First-principles data

Formula; Symmetry; System; Theory; Remark; Result
TiN(100) (clean surface); -; "surface N atom (bonded to 5 Ti, and to Si of the adsorbate; 0.1 Å above the adsorbate-free surface's top heavy atom) beside the adsorbed product of the step SiCl3* → SiCl2* + Cl* (earlier: Si2Cl6 dissociates at its bond to SiCl3; SiCl3 = trichlorosilyl), coverage 0.86 per nm²"; r²SCAN on r²SCAN+rVV10 geometries; "the program warned about the relaxation's electronic state; the product may have lower forms"; "atoms-in-molecules (AIM) charge on N in the ground state -2.00 e; QTAIM charge of N in the presence of the core hole, including the hole's charge -1.62 e"
(101)-oriented α-cristobalite SiO2 with a single-silanol surface concentration of 4.9 × 10¹⁴ cm⁻²; -; "N atom (in C9H17N2O3Zr; bonded to 2 C and Zr; one of 2 alike) of the adsorbed product of the step O-Zr(C5H5)(NMe2)2* + O3 → O-Zr(NMe2)2(C5H5O3)* (earlier: ZrCp(NMe2)3 binds at O-H and loses NMe2 as HNMe2), coverage 0.61 per nm²"; r²SCAN on r²SCAN+rVV10 geometries; the product may have lower forms; "atoms-in-molecules (AIM) charge on N in the ground state -1.30 e; QTAIM charge of N in the presence of the core hole, including the hole's charge -1.20 e; Bader electrons gained by the adsorbate upon core-hole creation (overestimates the charge transfer) 0.10; range of initial-state N 1s core-level shifts among like atoms (max − min) 0.15 eV"
pristine rutile TiO2(110); -; "N atom (in C2H6N; bonded to 2 C, and to Ti of the surface) of reacted Hf(NMe2)4 (split into C6H18HfN3 (on O and Ti) and C2H6N (on Ti)), coverage 0.87 per nm²"; r²SCAN on r²SCAN+rVV10 geometries; other products may be lower; "atoms-in-molecules (AIM) charge on N in the ground state -1.21 e; QTAIM charge of N in the presence of the core hole, including the hole's charge -1.17 e; Bader electrons gained by the adsorbate upon core-hole creation (overestimates the charge transfer) 0.42"
sinoite (Si2N2O); -; substitutional P impurity at the Si site next to a substitutional P impurity at the Si site, charge 0; DFT (r2SCAN); -; "Bader effective charge of an individual N atom at a distance of 3.9 Å from the defect center -2.25 e; Bader effective charge of an individual N atom at a distance of 4.1 Å from the defect center -2.31 e"
bare monoclinic ZrO2(-111); -; N atom (bonded to 3 C, and to Zr of the surface) of intact adsorbed NMe3, coverage 0.75 per nm²; r²SCAN on r²SCAN+rVV10 geometries; -; "atoms-in-molecules (AIM) charge on N in the ground state -1.16 e; QTAIM charge of N in the presence of the core hole, including the hole's charge -1.15 e; Bader electrons gained by the adsorbate upon core-hole creation (overestimates the charge transfer) 0.16"
A-type La2O3; -; substitutional N impurity at the O site next to a substitutional Al impurity at the La site, charge -1, on the O site with 4 La at 2.37 to 2.45 Å, atom: N with 1 Al at 1.86 Å and 3 La at 2.42 to 2.51 Å, part of the defect; DFT (r2SCAN); -; QTAIM atomic charge of N in the ground state -1.94 e
(0001) surface of β-Si3N4 with NH2 and NH coverages of 6.0 and 6.0 nm⁻²; -; "N atom (in C8H21N3Ta; bonded to C and Ta) of the adsorbed product of the step N-Ta(NtBu)(NEt2)2* + NH3 → N-Ta(NtBu)(NH2)(NEt2)* + HNEt2 (earlier: Ta(NtBu)(NEt2)3 binds at N-H and loses NEt2 as HNEt2), coverage 0.67 per nm²"; r²SCAN on r²SCAN+rVV10 geometries; the product may have lower forms; "atoms-in-molecules (AIM) charge on N in the ground state -1.31 e; QTAIM charge of N in the presence of the core hole, including the hole's charge -1.15 e; Bader electrons gained by the adsorbate upon core-hole creation (overestimates the charge transfer) 0.19"
Si; Fd-3m, No. 227; N_Si at the (111) CTB, charge 0, with its carrier, as in a heavily doped crystal; DFT (r2SCAN); -; "Bader charge of N at the site nearest the fault plane -2.13 e; nearest-neighbour distance of N at the site closest to the fault plane 2.025 Å; QTAIM charge of N at a site remote from the fault -2.12 e; nearest-neighbor distance of N far from the fault 2.011 Å; relaxation volume at a bulk-like site far from the fault plane -26.0 Å³"
AlN(10-10) with one NH2 adsorbed at each top-layer Al site and one H at each top-layer N site; -; "N atom (bonded to 2 C and Hf; accepting an H bond from N; one of 3 alike) of intact adsorbed Hf(NMe2)4, coverage 1.08 per nm²"; r²SCAN on r²SCAN+rVV10 geometries; -; "atoms-in-molecules (AIM) charge on N in the ground state -1.33 e; QTAIM charge of N in the presence of the core hole, including the hole's charge -1.21 e; Bader electrons gained by the adsorbate upon core-hole creation (overestimates the charge transfer) 0.10"
clean Ta(110) surface; -; "N atom (in C6H18N3Ti; bonded to 2 C and Ti, and to Ta of the surface; one of 2 alike) of the adsorbed product of the step Ti(NMe2)4 → Ti(NMe2)3* + NMe2*, coverage 0.81 per nm²"; r²SCAN on r²SCAN+rVV10 geometries; the product may have lower forms; "atoms-in-molecules (AIM) charge on N in the ground state -1.30 e; QTAIM charge of N in the presence of the core hole, including the hole's charge -1.23 e; Bader electrons gained by the adsorbate upon core-hole creation (overestimates the charge transfer) 0.66"
Cu2O(111) (clean surface); -; N atom (bonded to 2 H and C, and to Cu of the surface) of intact adsorbed aniline, coverage 0.81 per nm²; r²SCAN on r²SCAN+rVV10 geometries; "another termination may be more stable; the surface is metastable, as it has a lower form; includes a rearrangement of the slab"; "atoms-in-molecules (AIM) charge on N in the ground state -1.22 e; QTAIM charge of N in the presence of the core hole, including the hole's charge -1.28 e; Bader electrons gained by the adsorbate upon core-hole creation (overestimates the charge transfer) 0.26"
clean Cu(111) surface; -; N atom (bonded to 2 C and Si) of intact adsorbed SiMe(NMe2)3, coverage 1.14 per nm²; r²SCAN on r²SCAN+rVV10 geometries; "the hole is probably overscreened in this small cell; a charge-transfer final state, so the main line may lie higher"; "QTAIM charge of N in the presence of the core hole, including the hole's charge -1.32 e; Bader electrons gained by the adsorbate upon core-hole creation (overestimates the charge transfer) 0.59"
InP(110) (clean surface); -; "N atom (in C6H18N3Sn; bonded to 2 C and Sn) of reacted Sn(NMe2)4 (split into C6H18N3Sn (on In) and C2H6N (on P)), coverage 0.68 per nm²"; r²SCAN on r²SCAN+rVV10 geometries; other products may be lower; "atoms-in-molecules (AIM) charge on N in the ground state -1.29 e; QTAIM charge of N in the presence of the core hole, including the hole's charge -1.19 e; Bader electrons gained by the adsorbate upon core-hole creation (overestimates the charge transfer) 0.21"